First-principles data

| compound | system | functional | remark | initial-state chemical shift of the Ga 1s binding energy from its mean in the defect-free film [eV] | initial-state contribution to the Ga 1s binding energy shift, referenced to the same atom with no defect present [eV] |
|---|---|---|---|---|---|
| amorphous InGaZnO4 | Ga atom (bonded to 4 O; 2.52 Å from the defect) at interstitial H (charge -1; as a hydroxyl; nearest metals Ga at 2.3 Å, Ga at 2.5 Å, Zn at 2.8 Å, In at 2.9 Å and In at 3.0 Å) | r²SCAN | not checked against measurements; a learned potential made the glass; it may ionize in a larger cell; metals trap two of the electrons, and in HSE06 such forms are almost never as stable as charge +1; includes a lasting rearrangement of the glass; without the cell's charged background, about 0.2 eV higher per unit of positive charge; with the core hole its sign may differ | 0.05 | 0.42 |
| amorphous oxide of In and Ga in the atomic ratio 1:1 | Ga atom (bonded to 5 O; 3.23 Å from the defect) at an O vacancy holding one H (charge -1; as H on metal; the missing O was bonded to 1 In and 2 Ga; nearest metals Ga at 1.9 Å, Ga at 2.0 Å, In at 2.2 Å, In at 3.1 Å and Ga at 3.2 Å) | r²SCAN | not checked against measurements; a learned potential made the glass; it may ionize in a larger cell; metals trap two of the electrons, and in HSE06 such forms are almost never as stable as charge +1; without the cell's charged background, about 0.2 eV higher per unit of positive charge; with the core hole its sign may differ | 0.14 | 0.00 |
| amorphous Ga2O3 | Ga atom (with a share of the trapped electrons; neighbours O at 1.90, 1.91 and 1.96 Å; nearest metal Ga at 2.49 Å; 1.59 Å from the defect) at an O vacancy holding one H (charge -1; as H on metal; the missing O was bonded to 3 Ga; nearest metals Ga at 1.6 Å, Ga at 1.6 Å, Ga at 2.1 Å, Ga at 3.3 Å and Ga at 3.4 Å) | r²SCAN | not checked against measurements; a learned potential made the glass; metals trap two of the electrons, and in HSE06 such forms are almost never as stable as charge +1; without the cell's charged background, about 0.2 eV higher per unit of positive charge; with the core hole its sign may differ | 0.14 | -0.12 |
| amorphous oxide of In and Ga in the atomic ratio 3:1 | Ga atom (bonded to 4 O; 2.86 Å from the defect) at an O vacancy (charge +2; the missing O was bonded to 2 In and 1 Ga; nearest metals In at 2.5 Å, In at 2.6 Å, Ga at 2.9 Å, Ga at 3.1 Å and In at 3.5 Å) | r²SCAN | not checked against measurements; a learned potential made the glass; without the cell's charged background, about 0.2 eV higher per unit of positive charge; with the core hole its sign may differ | 0.07 | 0.04 |
| amorphous InGaZnO_x (In/Ga/Zn molar ratio 1/3/2) | Ga atom (neighbours O at 1.90, 1.95, 1.98 and 2.03 Å; H at 1.69 Å; nearest metal Zn at 2.82 Å; 1.69 Å from the defect) at an O vacancy holding one H (charge -1; as H on metal; the missing O was bonded to 1 Ga and 3 Zn; nearest metals Ga at 1.6 Å, Zn at 1.6 Å, Ga at 2.0 Å, Ga at 3.2 Å and Ga at 3.3 Å) | r²SCAN | not checked against measurements; a learned potential made the glass; it may ionize in a larger cell; metals trap two of the electrons, and in HSE06 such forms are almost never as stable as charge +1; without the cell's charged background, about 0.2 eV higher per unit of positive charge; with the core hole its sign may differ | 0.26 | 0.05 |